Computed values

According to r2SCAN meta-GGA, Bi substituting for Cd (site 1 of 3) in Cd3Hg5Se8 [Pm] (1 in 6) (remark: doubtful) has a c-axis length of 14.54 Å.

At the r2SCAN meta-GGA level, a neutral Mn-on-Ti antisite in Ti2NbMn3 [P4/mmm] (24-atom cell) (remark: doubtful) shows a DOS near EF (about ±0.4 eV) of 0.759 states/eV per atom, a spin polarization P close to the Fermi level of -46.78 %, a M_tot per cell of 14.47 μB and a largest atomic spin magnetic moment of 3.717 μB.

At the r2SCAN meta-GGA level, the CoCrP (010) surface [Pnma] (7.0 Å thin film) shows a DOS near EF (about ±0.2 eV) of 0.751 states/eV per atom, a spin polarization P close to the Fermi level of -0.45 % and a largest atomic spin magnetic moment of 3.261 μB.

At the HSE06 hybrid DFT level, the BeCsF3 (100) surface [P212121] (4.8 Å thin film) shows a valence band maximum below the vacuum level of 8.9 eV.

According to r2SCAN meta-GGA, Al5Fe6Mn [Cmmm] (remark: doubtful: it relaxed to a cell whose proportions differ from the given one's by over 8%) has a DOS near EF (about ±0.4 eV) of 0.666 states/eV per atom, a spin polarization P close to the Fermi level of -40.52 % and a largest atomic spin magnetic moment of 3.336 μB.

According to r²SCAN+D3(BJ), a two-dimensional (2D) nanosheet of La2GeI2 [P-3m1] (2-layer) has an E_vac − E_CBM of 4.4 eV.

According to r2SCAN meta-GGA, a (010) film of CoPt3Ni3 (about 7 Å thick (on the ordered crystal's own axes)) has a work function φ of 5.0 eV.

At the DFT-LDA level, the (11-20) surface of hexagonal La2O2S [P-3m1] (6.0 Å film) shows a valence band maximum below the vacuum level of 4.1 eV.

According to DFT-LDA, CuAuNiCoN [Pmmm] has a magnetization M of 0.2 Bohr magnetons per atom.

According to r2SCAN meta-GGA, Mg4Te3SO16 [P-43m] (remark: doubtful) has a directionally averaged hole effective mass (harmonic mean) of 4.445 mₑ.

According to OFR2, SnAu2SrSe4 [I222] has a directionally averaged hole effective mass (harmonic mean) of 0.489 mₑ.

According to WC, the YB2C2 (101) surface [I4/mcm] (6.4 Å thin film) has a work function φ of 3.0 eV.